Simulation summary

* Ru(dmbd)(CO)3* → Ru(CO)3* + dmbd* on Ru(10-15) with 5.9 NH nm⁻² preadsorbed, 1.69 nm² cell, dmbd: 2,3-dimethylbutadiene: harmonic transition-state theory on optB88-vdW//rev-vdW-DF2 (remark: the same calculation in rev-vdW-DF2 missed its lab check on clean surfaces' barriers; the layer rearranges into a higher form than its reference, and a lower one may exist; the search may have missed a lower arrangement of the layer; may be too fast, as any rise to the separated fragments isn't counted) log10 of the unblocked reaction probability per gas-surface encounter at 300 °C (no blocking by the layer) 0.0
* N2H4* → NH2NH* + H* on EtCp-precovered Ir(111) (1.2 EtCp/nm²), 1.61 nm² cell: harmonic transition-state theory on rev-vdW-DF2 (remark: this method missed its lab check on clean surfaces' barriers; any barrier to entering the layer is left out) log10 of the unblocked reaction probability per gas-surface encounter at 300 °C (no blocking by the layer) 0.0
* reaction Rh(C2H4)2(acac)* → Rh(CH3C(O)CHC(CH2)O)(C2H4)2* + H* on Rh(111) precovered with 11.4 Al per nm², 1.57 nm² cell, acac: acetylacetonate: harmonic transition-state theory on rev-vdW-DF2 (remark: this method missed its lab check on clean surfaces' barriers; the layer has a lower arrangement that the search missed; the barrier may be far too high, as the path may not begin at the reactant's lowest pose; the surface itself rearranges; the search may have missed a lower arrangement of the layer; may be too fast, as any rise to the separated fragments isn't counted) log10 of the reactive sticking probability at 300 °C 0.0
* reaction chd* → cyclo[CH2CHCHCHCHCH]* + H* on Mo(110) precovered with 2.3 acac per nm², 1.75 nm² cell, acac: acetylacetonate, chd: 1,3-cyclohexadiene: harmonic transition-state theory on rev-vdW-DF2 (remark: this method missed its lab check on clean surfaces' barriers; the layer has a lower arrangement that the search missed; any barrier to entering the layer is left out; may be too fast, as any rise to the separated fragments isn't counted) log10 of the unblocked reaction probability per gas-surface encounter at 300 °C (no blocking by the layer) 0.0
* reaction ScCp3* → Sc(cyclo[CCHCHCHCH])Cp2* + H* on Al/Sc-terminated Al3Sc(111) precovered with 2.5 (Cp) per nm², 2.03 nm² cell: harmonic transition-state theory on rev-vdW-DF2 (remark: this method missed its lab check on clean surfaces' barriers; the surface itself rearranges; any barrier to entering the layer is left out; only an estimate, as no saddle converged; may be too fast, as any rise to the separated fragments isn't counted) log10 of the unblocked reaction probability per gas-surface encounter at 300 °C (no blocking by the layer) -3.4
* reaction SiH3N(CH3)2* → N(CH3)2* + SiH3* on Ni-terminated δ-Ni2Si(100) (axes b < a < c) precovered with 2.9 PF3 per nm², 1.05 nm² cell: harmonic transition-state theory on optB88-vdW//rev-vdW-DF2 (remark: the same calculation in rev-vdW-DF2 missed its lab check on clean surfaces' barriers; may be too fast, as any rise to the separated fragments isn't counted) log10 of the unblocked reaction probability per gas-surface encounter at 300 °C (no blocking by the layer) 0.0
* SiHCl3(ads) → SiCl3(ads) + H(ads) over EtCp-precovered (1.9 per nm²) Co/Si-terminated CoSi(100), 1.56 nm² cell: harmonic transition-state theory on optB88-vdW//rev-vdW-DF2 (remark: the same calculation in rev-vdW-DF2 missed its lab check on clean surfaces' barriers; any barrier to entering the layer is left out; may be too fast, as any rise to the separated fragments isn't counted) log10 of the unblocked reaction probability per gas-surface encounter at 300 °C (no blocking by the layer) -1.8